DFT results

With r2SCAN, we obtain for MoNi2Si2 [R-3m] a ρ of 7.30 g/cm³, an energy above the convex hull of competing phases of 252 meV/atom, an E_coh per atom of 5.11 eV/atom and a N(EF) of 0.38 per eV per atom. With r2SCAN, we obtain for VWN3 [Pmc21] a ρ of 9.29 g/cm³, an E_coh per atom of 5.96 eV/atom and a N(EF) of 0.077 per eV per atom. With r2SCAN, we obtain for V2SF4 [P4/nmm] a shear modulus G of 16 GPa and a Young's modulus of 40 GPa. With r2SCAN, we obtain for Re6Mn23 [Fmm2] a shear modulus G of 79 GPa and a Young's modulus of 192 GPa. Calculations on CaLa2Fe3C6 [Amm2] (u: 7.8, j: 0.92, double counting: fixed, bands: r2scan, kelvin: 600) with r²SCAN+DMFT at 600 K with U = 7.8 eV, J = 0.92 eV and a fixed double counting, paramagnetic yield an Eg (DMFT, paramagnetic) of 0.0 eV, a largest persistent on-site moment along one axis in the paramagnetic DMFT solution of 0.93 Bohr magnetons and a largest unscreened (instantaneous) local moment along one axis within DMFT of 1.98 Bohr magnetons. Calculations on B3AsO6 [R3] with diffusion Monte Carlo on cohesion (with LDA's fixed nodes, against r²SCAN) yield a DMC correction to the cohesive energy of -0.04 eV/atom. Calculations on SrMn3HfN5 [Cmc2_1] with r2SCAN yield a largest local moment of 3.11 Bohr magnetons, a saturation magnetisation μ_0M_s of 0.00 T and an energetic preference for ferromagnetism over the lowest-lying alternative ordering of -127 meV per magnetic atom. With r2SCAN, we obtain for BaCo2Sn2N [I4/mmm] a ρ of 7.10 g/cm³, an E_coh per atom of 4.15 eV/atom and a N(EF) of 0.462 per eV per atom.